First-principles data

Tersoff (force field) gives wurtzite GaAs (+0.75% biaxial strain parallel to (0001)) a softest optical mode frequency at q = 0 (negative if unstable) of 97.72 cm⁻¹.
vdW-DF2 predicts that ordered CdSe₀.₅Te₀.₅ [R3m] (-3% biaxial strain parallel to (0001)) has a softest optical mode frequency at q = 0 (negative if unstable) of 31.77 cm⁻¹.
r2SCAN predicts that YScO₃ [R3̄c] has a softest optical mode frequency at q = 0 (negative if unstable) of -172.6 cm⁻¹.
SevenNet-0 (machine-learned potential) predicts that HfWN₂ [P6̄m2] has a softest optical mode frequency at q = 0 (negative if unstable) of 56.21 cm⁻¹.